DFT results

crystal & case & functional & result \\
\hline
gas-phase abstraction Ru(chd)(CO)3 + Br → Ru(cyclo[CH2CHCHCHCHCH])(CO)3 + HBr & chd: 1,3-cyclohexadiene & ωB97X-D3(BJ) & distance between the C and H atoms of the reacting bond in the first reactant 1.10 Å; Mayer bond index for the C-H bond that reacts in the first reactant 0.94; Hirshfeld partial charge on the Ru atom of the first reactant 0.28 e; q(C) at the reaction center of reactant 1 (Hirshfeld) -0.08 e \\
reactant complex of the gas-phase abstraction Ir(Me-amd)(CO)2 + O → Ir(CH3NC(CH2)NCH3)(CO)2 + OH & triplet; Me-amd: N,N'-dimethylacetamidinate & ωB97X-D3(BJ) & distance between the C and H atoms whose bond is broken in the reaction 1.10 Å; Mayer bond order (MBO) of the C–H bond cleaved during the reaction 0.94; O–H separation for the bond created by the reaction 3.64 Å; O-H Mayer bond order (bond formed by the reaction) 0.00 \\
the gas-phase abstraction Rh(EtCp)(chd) + Br → Rh(cyclo[CH2CHCHCHCHCH])(EtCp) + HBr & chd: 1,3-cyclohexadiene & ωB97X-D3(BJ) & distance between the C and H atoms of the reacting bond in the first reactant 1.11 Å; Mayer bond index for the C-H bond that reacts in the first reactant 0.94; Hirshfeld partial charge on the Rh atom of the first reactant 0.33 e; q(C) at the reaction center of reactant 1 (Hirshfeld) -0.08 e \\
the transition state of the gas-phase abstraction Co(acac)2 + CH3 → Co(CH3C(O)CHC(CH2)O)(acac) + CH4 & quintet path; acac: acetylacetonate & ωB97X-D3(BJ) & breaking C–H bond length 1.29 Å; Mayer bond order (MBO) of the C–H bond being broken 0.56; C···H separation in the nascent bond 1.41 Å; Mayer's bond order for the nascent carbon-hydrogen bond 0.49 \\
reactant complex of the gas-phase abstraction Al(CH3CH(CH3)O)(CH3)2 + NH2 → Al(CH3C(CH3)O)(CH3)2 + NH3 & doublet spin state & ωB97X-D3(BJ) & distance between the C and H atoms whose bond is broken in the reaction 1.11 Å; Mayer bond order (MBO) of the C–H bond cleaved during the reaction 0.93; N–H separation for the bond created by the reaction 3.19 Å; N-H Mayer bond order (bond formed by the reaction) 0.00 \\
the transition state of the gas-phase oxidative addition Rh(Me-amd)(CO)2 + CH4 → RhH(Me-amd)(CH3)(CO)2 & singlet path; Me-amd: N,N'-dimethylacetamidinate & ωB97X-D3(BJ) & breaking C–H bond length 1.54 Å; Mayer bond order (MBO) of the C–H bond being broken 0.37; Rh···C separation in the nascent bond 2.17 Å; Mayer's bond order for the nascent rhodium-carbon bond 0.66; Rh···H separation in the nascent bond 1.57 Å; Mayer's bond order for the nascent rhodium-hydrogen bond 0.66 \\
the transition state of the gas-phase abstraction Rh(MeCp)(chd) + Cl → Rh(cyclo[CH2CHCHCHCHCH])(MeCp) + HCl & doublet path; chd: 1,3-cyclohexadiene & ωB97X-D3(BJ) & breaking C–H bond length 1.31 Å; Mayer bond order (MBO) of the C–H bond being broken 0.50; Cl···H separation in the nascent bond 1.65 Å; Mayer's bond order for the nascent chlorine-hydrogen bond 0.44 \\
reactant complex of the gas-phase abstraction Nb((CH3)3CN)(N(CH3)2)3 + CH3 → Nb(CH3C(CH2)(CH3)N)(N(CH3)2)3 + CH4 & doublet spin state & ωB97X-D3(BJ) & distance between the C and H atoms whose bond is broken in the reaction 1.10 Å; Mayer bond order (MBO) of the C–H bond cleaved during the reaction 0.96; C–H separation for the bond created by the reaction 3.22 Å; C-H Mayer bond order (bond formed by the reaction) 0.00 \\
abstraction reaction CH3 + Cu(Me-amd) → CH4 + Cu(CH3NC(CH3)NCH2) (gas phase) & Me-amd: N,N'-dimethylacetamidinate & ωB97X-D3(BJ) & distance between the C and H atoms of the reacting bond in the first reactant 1.10 Å; Mayer bond index for the C-H bond that reacts in the first reactant 0.97; Hirshfeld partial charge on the Cu atom of the first reactant 0.38 e; q(C) at the reaction center of reactant 1 (Hirshfeld) -0.08 e \\
transition state of the gas-phase abstraction Rh(Me-amd)(CO)2 + NH2 → Rh(CH3NC(CH3)NCH2)(CO)2 + NH3 & doublet path; Me-amd: N,N'-dimethylacetamidinate & ωB97X-D3(BJ) & breaking C–H bond length 1.21 Å; Mayer bond order (MBO) of the C–H bond being broken 0.70; N···H separation in the nascent bond 1.62 Å; Mayer's bond order for the nascent nitrogen-hydrogen bond 0.20 \\
transition state of the gas-phase abstraction Ru(PhEt)(chd) + F → Ru(cyclo[C(CHCH3)CHCHCHCHCH])(chd) + HF & doublet path; PhEt: ethylbenzene, chd: 1,3-cyclohexadiene & ωB97X-D3(BJ) & breaking C–H bond length 1.37 Å; Mayer bond order (MBO) of the C–H bond being broken 0.50; F···H separation in the nascent bond 1.18 Å; Mayer's bond order for the nascent fluorine-hydrogen bond 0.44 \\
gas-phase abstraction Ru(cymene)(tmm) + F → Ru(cyclo[C(CH(CH3)2)CHCHC(CH2)CHCH])(tmm) + HF & cymene: p-cymene, tmm: trimethylenemethane & ωB97X-D3(BJ) & distance between the C and H atoms of the reacting bond in the first reactant 1.10 Å; Mayer bond index for the C-H bond that reacts in the first reactant 0.96; Hirshfeld partial charge on the Ru atom of the first reactant 0.34 e; q(C) at the reaction center of reactant 1 (Hirshfeld) -0.10 e \\